- TiHfCa2Sb4 (P21/m), 2:2 superlattice: PET-OMat-S (machine-learned potential) formation energy per atom -0.7 eV/atom
- ZnSc3N (Pm-3m): DFT (r2SCAN) a-axis length 4.387 angstrom, crystal density 4.214 g/cm³, mean nearest-neighbor separation 2.375 angstrom, mean bond length at the Sc site for 2-fold coordination 2.193 angstrom
- GaNb (I41/amd): GAM (remark: doubtful: it includes the strain energy of another functional's geometry) formation energy per atom -0.4 eV/atom
- PtSnSSe3 (Cm): rev-vdW-DF2 electron effective mass 0.41 m₀